Compound	Symmetry	Theory	Result
C11H7Cl2NS	P2_1	r²SCAN + SOC	magnitude of the valence-band spin splitting 1 meV; energy separation of the spin-split conduction bands 0.00 meV
Ag4TeF10	I4/m	r2SCAN	DOS at E_F with SOC 0.35 per eV per atom
Sc3Au4Al7	C2/m	r2SCAN	plasma frequency ω_p 3.53 eV; square root of the mean-square Fermi velocity 5.36 ×10⁵ m/s; resistivity–mean free path product (ρλ) 22.5 ×10⁻¹⁶ Ω m²; minimum plasma energy ħω_p 2.49 eV; max. plasma freq. 4.47 eV; figure of merit ρλ along the optimal transport axis 14.2 ×10⁻¹⁶ Ω m²
ordered Sb2Se2.25S0.75	P-1	r²SCAN+rVV10	stiffness coefficient c44 15.1 GPa; stiffness coefficient c55 5.9 GPa; stiffness coefficient c66 25.4 GPa; stiffness coefficient c14 -0.1 GPa; stiffness coefficient c15 -0.4 GPa; stiffness coefficient c16 -0.2 GPa